DFT results

| Compound | Space group | Functional | RI | n$_{max}$ − n$_{min}$ |
|---|---|---|---|---|
| Mg$_{4}$BeSi$_{10}$O$_{25}$ | Cmme, No. 67 | LDA, of the electrons alone, at long wavelengths | 1.528 | 0.032 |